Calculated properties

formula, space group, functional, result
LiZrSe₂, "P-3m1, trigonal", DFT (r2SCAN), wavelength of the dip in R(λ) 740 nm; reflectivity at the bottom of the spectral dip 10 %
CaYMg, "P4/nmm, tetragonal", DFT (r2SCAN), mean atoms-in-molecules (AIM) basin volume for Ca 24.9 Å^3; mean atoms-in-molecules (AIM) basin volume for Y 27.0 Å^3; mean atoms-in-molecules (AIM) basin volume for Mg 44.6 Å^3
BaPtAuAl₅, "Imm2, orthorhombic", DFT (r2SCAN), free-carrier plasma frequency 4.89 eV; root mean square (RMS) electron velocity on the Fermi surface 8.50 ×10⁵ m/s; bulk resistivity × electron mean free path 18.4 ×10⁻¹⁶ Ω m²; lowest plasma frequency ωp 4.33 eV; maximum plasma energy ħω_p 5.55 eV; figure of merit ρλ along the optimal transport axis 14.1 ×10⁻¹⁶ Ω m²
Na2MnScTe4, P2/m, hybrid DFT (HSE06), calculated bandgap energy 0.00 eV